DFT results

At the LDA level, Y$_3$RhPd$_2$Ga$_3$ in P$\bar{6}$2m, #189 (remark: doubtful: it includes the strain energy of another functional's geometry) shows a formation energy of -0.91 eV per atom.